- Zr2Ni2AlSb (space group I-42d): GAM enthalpy of formation -0.27 eV atom⁻¹
- Na2LiRhH6 (space group P-3m1): AM05 enthalpy of formation -0.35 eV atom⁻¹